Computed values

Q: What does LAK on r²SCAN geometries give for an O atom (bonded to 1 In, 1 Ga and 1 Zn; 2.80 Å from the defect) at an O vacancy holding two H (charge 0; as two H on metals; the missing O was bonded to 3 In and 1 Ga; nearest metals Ga at 1.7 Å, In at 2.1 Å, In at 2.3 Å, In at 2.6 Å and Zn at 3.4 Å) in amorphous InGaZnO4 (remark: such values missed their lab check; a learned potential made the glass)?
A: The ¹⁷O C_Q is 5.38 MHz.

Q: What does LAK on r²SCAN geometries give for an O atom (of a hydroxyl; neighbours In at 2.14 Å (which has 6 O), In at 2.18 Å (6 O), In at 2.22 Å (6 O); H at 1.020 Å; 1.02 Å from the defect) at interstitial H (charge -1; as a hydroxyl; nearest metals Zn at 2.4 Å, Zn at 2.6 Å, Ga at 2.7 Å, In at 2.8 Å and In at 2.8 Å) in amorphous InGaZnO_x (In/Ga/Zn molar ratio 4/2/3) (remark: such values missed their lab check; a learned potential made the glass; metals trap two of the electrons, and in HSE06 such forms are almost never as stable as charge +1)?
A: The ¹⁷O C_Q is -3.86 MHz and the asymmetry parameter of the nuclear quadrupole interaction is 0.33.

Q: What does HSE06 on r²SCAN geometries give for an O atom (bonded to 1 In and 2 Ga; 3.80 Å from the defect) at an O vacancy holding one H (charge +1; as H on metal; the missing O was bonded to 3 In and 1 Ga; nearest metals In at 2.1 Å, Ga at 2.2 Å, In at 2.3 Å, In at 2.7 Å and Zn at 3.0 Å) in amorphous In-Ga-Zn oxide (In:Ga:Zn = 4:1:1) (remark: such values missed their lab check; a learned potential made the glass)?
A: The ¹⁷O C_Q is 4.71 MHz.

Q: What does DFT-r2SCAN give for an O atom (bonded to 2 In and 1 Zn; 3.10 Å from the defect) at an O vacancy (charge 0; the missing O was bonded to 1 In, 1 Ga and 2 Zn; nearest metals Ga at 1.7 Å, In at 1.8 Å, Zn at 1.9 Å, Zn at 2.8 Å and Zn at 2.9 Å) in amorphous In-Ga-Zn oxide (In:Ga:Zn = 5:1:6) (remark: such values missed their lab check; a learned potential made the glass)?
A: The ¹⁷O C_Q is 4.81 MHz and the asymmetry parameter of the nuclear quadrupole interaction is 0.19.

Q: What does LAK on r²SCAN geometries give for an O atom (bonded to 2 Ga and 1 Zn at 1.84 to 2.03 Å) in amorphous Ga-Zn-O with Ga:Zn = 2:1 (defect-free, quenched sample 1) (remark: such values missed their lab check; a learned potential made the glass)?
A: The ¹⁷O C_Q is 5.09 MHz.

Q: What does DFT-r2SCAN give for an O atom (bonded to 1 Ga and 3 Zn; 2.77 Å from the defect) at an O vacancy holding two H (charge 0; as two H on metals; the missing O was bonded to 1 In, 1 Ga and 2 Zn; nearest metals Zn at 1.7 Å, Ga at 1.9 Å, Zn at 2.3 Å, In at 2.4 Å and Zn at 3.5 Å) in amorphous InGaZnO_x (In/Ga/Zn molar ratio 1/3/2) (remark: such values missed their lab check; a learned potential made the glass)?
A: The ¹⁷O C_Q is 2.80 MHz and the asymmetry parameter of the nuclear quadrupole interaction is 0.67.

Q: What does HSE06 on r²SCAN geometries give for an O atom (bonded to 3 Ga at 1.85 to 1.99 Å) in amorphous Ga2O3 (a-Ga2O3) (defect-free, quenched sample 4) (remark: such values missed their lab check; a learned potential made the glass)?
A: The ¹⁷O C_Q is 5.67 MHz.

Task: estimate the HSE06 on r²SCAN geometries result for an O atom (neighbours Zn at 2.03 Å (which has 5 O), In at 2.04 Å (5 O), Zn at 2.05 Å (4 O), Zn at 2.11 Å (4 O); 2.87 Å from the defect) at interstitial H (charge -1; as H on metal; nearest metals Zn at 1.7 Å, Zn at 1.8 Å, In at 2.7 Å, Zn at 2.7 Å and Zn at 2.9 Å) in amorphous In-Zn-O with In:Zn = 1:3 (remark: such values missed their lab check; a learned potential made the glass; usually not the lowest form at this charge; the sign means little, as η is near 1).
Answer: ¹⁷O C_Q 2.31 MHz and asymmetry parameter of the nuclear quadrupole interaction 1

Task: estimate the DFT-r2SCAN result for an O atom (bonded to 3 In and 1 Ga; 3.95 Å from the defect) at an O vacancy (charge 0; the missing O was bonded to 3 In and 1 Ga; nearest metals In at 1.4 Å, Ga at 2.1 Å, In at 2.3 Å, In at 2.6 Å and Zn at 3.3 Å) in amorphous InGaZnO_x (In/Ga/Zn molar ratio 3/2/1) (remark: such values missed their lab check; a learned potential made the glass; it may ionize in a larger cell).
Answer: ¹⁷O C_Q 1.92 MHz and asymmetry parameter of the nuclear quadrupole interaction 0.46

Task: estimate the HSE06 on r²SCAN geometries result for an O atom (bonded to 2 Ga and 1 Zn; to 1 In, 2 Ga and 1 Zn without the defect; 3.04 Å from the defect) at interstitial H (charge -1; as H on metal; nearest metals Zn at 1.6 Å, In at 1.9 Å, Ga at 2.8 Å, In at 2.9 Å and In at 2.9 Å) in amorphous In-Ga-Zn oxide (In:Ga:Zn = 1:2:1) (remark: such values missed their lab check; a learned potential made the glass; usually not the lowest form at this charge).
Answer: ¹⁷O C_Q 4.63 MHz

Q: What does DFT-r2SCAN give for an O atom (bonded to 4 Zn; 3.12 Å from the defect) at an O vacancy (charge +2; the missing O was bonded to 1 Ga and 3 Zn; nearest metals Ga at 2.1 Å, Zn at 2.2 Å, Zn at 2.4 Å, Zn at 3.1 Å and Zn at 3.1 Å) in amorphous Ga-Zn-O with Ga:Zn = 1:2 (remark: such values missed their lab check; a learned potential made the glass)?
A: The ¹⁷O C_Q is 3.28 MHz and the asymmetry parameter of the nuclear quadrupole interaction is 0.47.

Task: estimate the DFT-r2SCAN result for an O atom (bonded to 1 Ga and 2 Zn; 2.92 Å from the defect) at interstitial H (charge -1; as H on metal; nearest metals Zn at 1.7 Å, In at 1.8 Å, Zn at 2.6 Å, Ga at 3.2 Å and Zn at 3.2 Å) in amorphous In-Ga-Zn oxide (In:Ga:Zn = 1:1:4) (remark: such values missed their lab check; a learned potential made the glass; usually not the lowest form at this charge).
Answer: ¹⁷O C_Q 5.20 MHz and asymmetry parameter of the nuclear quadrupole interaction 0.65

Q: What does HSE06 on r²SCAN geometries give for an O atom (bonded to 2 In and 1 Zn at 1.93 to 2.18 Å) in amorphous InGaZnO_x (In/Ga/Zn molar ratio 2/2/1) (defect-free, quenched sample 7) (remark: such values missed their lab check; a learned potential made the glass)?
A: The ¹⁷O C_Q is 4.52 MHz.

Q: What does HSE06 on r²SCAN geometries give for an O atom (bonded to 1 In, 1 Ga and 2 Zn at 1.93 to 2.11 Å) in amorphous InGaZnO_x (In/Ga/Zn molar ratio 2/1/2) (defect-free, quenched sample 3) (remark: such values missed their lab check; a learned potential made the glass)?
A: The ¹⁷O C_Q is 2.23 MHz.

Task: estimate the DFT-r2SCAN result for an O atom (bonded to 3 In and 1 Zn at 1.94 to 2.22 Å) in amorphous InGaZnO_x (In/Ga/Zn molar ratio 5/1/3) (defect-free, quenched sample 3) (remark: such values missed their lab check; a learned potential made the glass).
Answer: ¹⁷O C_Q 2.77 MHz and asymmetry parameter of the nuclear quadrupole interaction 0.20

Q: What does HSE06 on r²SCAN geometries give for an O atom (bonded to 3 In and 2 Zn; 3.25 Å from the defect) at an O vacancy (charge 0; the missing O was bonded to 4 In; nearest metals In at 1.7 Å, In at 2.2 Å, In at 2.3 Å, In at 2.6 Å and Zn at 3.1 Å) in amorphous In-Zn oxide (In:Zn = 1:1) (remark: such values missed their lab check; a learned potential made the glass; includes a lasting rearrangement of the glass; the sign means little, as η is near 1)?
A: The ¹⁷O C_Q is -1.23 MHz.